First-principles data

* Ru-doped Σ9 (114)[1-10] symmetric tilt grain boundary in bcc W, substituting for W, 4.69 solute atoms per nm²: LAK + Landauer transport (remark: the same calculation in r2SCAN missed its lab check on pure metals' clean boundaries; the functionals differ widely on the added resistance; may not be converged) solute contribution to the specific grain boundary resistance -0.070 fΩ m², specific resistance (resistance × area) 1.47 fΩ m², 1 − T̄ (T̄ = mean electron transmission probability) 53.0 %, G/A (Landauer) 0.3596 ×10¹⁵ S/m²